Simulation summary

According to PBE0, La5Ta2O12 in C2/m has a formation enthalpy of -3.44 eV/atom.

According to r2SCAN meta-GGA, Ca5Ge3H in I4/mcm has a formation enthalpy of -0.74 eV/atom.

At the r2SCAN meta-GGA level, LiIr2Sn2Ge2 in Cmce shows a formation enthalpy of -0.25 eV/atom.

At the MS2 level, Pt3CuBe4 in Im-3m shows a formation enthalpy of -0.61 eV/atom.

Experimentally, V2O5 (Pmmn) has a formation enthalpy of -373 kcal/mol (298 K). According to r2SCAN+U, V2O5 in P4/nmm has a formation enthalpy of -2.29 eV/atom.

At the r2SCANh level, Mg15HfBeSi15As24P8 in P1 shows a formation enthalpy of -0.45 eV/atom.

According to r2SCAN+rVV10, CaBiO2Cl in P2_1/m has a formation enthalpy of -2.29 eV/atom.

According to r2SCAN+U, Mo3O8 in C2/m has a formation enthalpy of -1.91 eV/atom.

According to r2SCAN meta-GGA, Mg6PdTe35O78 in P1 has a formation enthalpy of -1.25 eV/atom.

According to r2SCAN meta-GGA, ZnPtO2 in P4_2/mmc has a formation enthalpy of -0.98 eV/atom.

At the r2SCAN meta-GGA level, kappa-phase Hf9Mo4Ni shows a formation enthalpy of -0.18 eV/atom.

At the r2SCAN meta-GGA level, CoNiBeAl in F-43m shows a formation enthalpy of -0.44 eV/atom.

According to r2SCAN meta-GGA, La2AcNi6B6C3 in I4/mmm has a formation enthalpy of -0.43 eV/atom.

According to r2SCAN meta-GGA, Lu2Hf3 in Cmcm has a formation enthalpy of 0.04 eV/atom.

At the r2SCAN meta-GGA level, TaRe2C in I4/mmm shows a formation enthalpy of -0.25 eV/atom.

According to r2SCAN+rVV10, ordered Hf0.5Ti1.5N in Amm2 has a formation enthalpy of -1.46 eV/atom.

According to r2SCAN+rVV10, Zn2PI in Pna21 has a formation enthalpy of -0.43 eV/atom.

At the r2SCAN meta-GGA level, LaCo2Al9 in I4_1/amd shows a formation enthalpy of -0.39 eV/atom.

According to r2SCAN+rVV10, Cd2Be3Se4S in P1 has a formation enthalpy of -0.87 eV/atom.

At the r2SCAN meta-GGA level, Y12Bi3RhSe8 in C2/m shows a formation enthalpy of -1.70 eV/atom.

At the r2SCAN+rVV10 level, Ba8Sb2Te2S3 in C2/m shows a formation enthalpy of -1.81 eV/atom.

According to r2SCAN+rVV10, K2Ca7 in Cmcm has a formation enthalpy of 0.03 eV/atom.

At the r2SCANh level, Ca3Mg3In3Si3SbAs2 in P31m shows a formation enthalpy of -0.64 eV/atom.

At the r2SCAN meta-GGA level, MgAu2I4 in P2/m shows a formation enthalpy of -0.51 eV/atom.